Computed values

At the r²SCAN with HSE06 band edges level, MoSi2 deposited on BAs (001) (remark: this method failed a lab check: a barrier's change between two contacts on one III–V crystal; this method failed a lab check: a barrier's change between two nitrides or other such compounds on Si or Ge) shows an n-type SBH of 1.58 eV and a p-type SBH of 0.179 eV. According to r²SCAN+rVV10, the Au (111)/zircon-structured ZrSiO4 (101) interface (remark: this method failed a lab check: a work of adhesion's change between two substrates) has an ideal work of separation of 0.890 J/m^2, a work of adhesion (capped at twice the metal surface energy) of 0.892 J/m^2 and a wetting angle θ of 106 degrees. According to r²SCAN+rVV10, SrPd5 (10-10) grown on SiC (110) (F-43m) has a closest atomic contact across the interface of 2.13 Å and an interfacial dipole energy of 0.0888 eV. At the r²SCAN+rVV10 level, Fm-3m BaO(100) on P4/nmm NaMgAs(001) shows an ideal work of separation of 0.508 J/m^2, a closest atomic contact across the interface of 2.33 Å and an interfacial dipole energy of -0.878 eV. According to r²SCAN+rVV10, Ti2AlC (0001) grown on Nb2B3 (010) has an ideal work of separation of 3.97 J/m^2, a closest atomic contact across the interface of 2.71 Å and a junction contact potential of 0.549 eV. At the r²SCAN+rVV10 level, I4/mcm Zr2Ni(110) on Cmc21 Al4CO4(110) (remark: this method failed a lab check: work of separation) shows an ideal work of separation of 2.46 J/m^2. At the r²SCAN+rVV10 with HSE06 band edges level, Ni(001) on Sr-ended SrHfO3(010) (orthorhombic perovskite structure) shows an n-type SBH of 2.54 eV. According to r²SCAN+rVV10, BiGaO3 (001) grown on LuN (100) has an ideal work of separation of 0.928 J/m^2, a closest atomic contact across the interface of 2.15 Å and an interfacial dipole energy of 1.07 eV. According to r²SCAN+rVV10, ScSi (001) grown on Ta3N5 (001) (remark: this method failed a lab check: work of separation) has an ideal work of separation of 2.90 J/m^2. At the r²SCAN+rVV10 with HSE06 band edges level, BaHCl (001) deposited on SrTiO3 (100) shows a VBO (BaHCl − SrTiO3) of 0.898 eV and a CBO (BaHCl − SrTiO3) of 2.00 eV. At the DFT (r2SCAN) level, Ti on InAlAs2(001) shows an interface energy of -0.610 J/m^2. At the r²SCAN+rVV10 with HSE06 band edges level, SnO2 (100) deposited on AlGaAs2 (100) [zincblende (110)] shows a VBO (SnO2 − AlGaAs2) of -3.24 eV and a CBO (SnO2 − AlGaAs2) of -2.14 eV. According to r²SCAN+rVV10, Fm-3m Au(100) on P-1 In4Sn3O12(001) has a closest atomic contact across the interface of 2.23 Å and an interfacial dipole energy of -0.513 eV. At the r²SCAN+rVV10 level, Au (100) grown on PtGeSe (010) shows a closest atomic contact across the interface of 2.50 Å and an interfacial dipole energy of -0.178 eV. According to r²SCAN+rVV10, Ti (0001) grown on Cu (100), coincidence cell 3 has an ideal work of separation of 4.27 J/m^2, a closest atomic contact across the interface of 2.54 Å and a junction contact potential of 0.100 eV. At the DFT (r2SCAN) level, HfMoTc2 (Fm-3m) shows an E_f of -0.32 eV per atom.